Computed values

Crystal & Symmetry & System & Theory & Workfunction [eV] & lab value \\
\hline
rhombohedral Zr3Ru4In(10-11) slab & No. 166 & - & r2SCAN & 3.9 & - \\
RbRu2S2 & I4/mmm & (001) surface & r2SCAN & 1.8 & - \\
orthorhombic Tm2Ni2In(111) slab & No. 65 & spin polarization neglected & r2SCAN & 3.7 & - \\
Zr5C3As2 & R-3m & (01-18) surface & r2SCAN & 3.3 & - \\
orthorhombic TaMn2B4(015) slab & No. 71 & - & r2SCAN & 4.5 & - \\
UWC2 & Pnma & (111) surface & r2SCAN & 3.6 & - \\
orthorhombic Li4SrCu2(061) slab & No. 65 & - & r2SCAN & 2.9 & - \\
Ba3Zn2Ga & C2/c & (131) surface & PBEsol & 2.7 & - \\
hexagonal LaCu2Ga3(11-20) slab & No. 191 & - & r2SCAN & 4.1 & - \\
LiTi2Ir3 & P-3m1 & (0001) surface & r2SCAN & 3.6 & - \\
tetragonal Ta3Te2(001) slab & No. 115 & - & r2SCAN+D4 & 4.7 & - \\
orthorhombic Hf4BeN2(023) slab & No. 63 & - & r2SCAN & 3.5 & - \\
bcc Y & Im-3m & (100) surface & r2SCAN+rVV10 & 2.9 & Y (P63/mmc): work function = 3.2 eV (polycrystal) \\
monoclinic HfTe3 (hafnium tritelluride) & No. 11 & (10-3) surface plane & r2SCAN+D4 & 4.9 & - \\
orthorhombic ZrAuZn2(100) slab & No. 63 & - & r2SCAN & 4.4 & - \\
β-lithium aluminide(210) slab & - & - & r2SCAN & 3.9 & - \\